Simulation summary

a-SiO₂/a-InGaZnO₄ stack, O atom (bonded to 1 Si at 1.63 Å and 2 In at 2.10 to 2.47 Å; 2.9 Å from the defect's centre; 1.5 Å into the amorphous InGaZnO4 from the interface) at an O vacancy with added N (charge 0; spin moment 1 μB; 1.3 Å into the amorphous InGaZnO4 from the interface) in a stack; PBEsol ΔSCF on HSE06 geometries (remark: atoms' shifts narrowly missed their lab check; one small model of the interface); initial-state part of the O 1s shift (relative to the mean line inside the amorphous InGaZnO4 without the defect) -0.96 eV; final-state (screening) part of the O 1s shift (relative to the mean line inside the amorphous InGaZnO4 without the defect) 0.47 eV
vapor-phase conversion of YCl₃ and SiH₂I₂ into YCl₂I and SiH₂ClI by exchange of ligands; CCSD(T)//ωB97X-D3(BJ) (remark: not checked against measurements); reaction enthalpy at 298 K -5.8 kJ/mol